Task: estimate the r2SCAN+rVV10 result for hexagonal Co3SiGe (space group P-6m2) (1/1 superlattice).
Answer: D(E) averaged from about 0.4 eV below to about 0.4 eV above E_F 0.720 states/eV per atom, degree of spin polarisation around E_F -39.75 % and largest local spin magnetic moment μ_spin 1.162 μ_B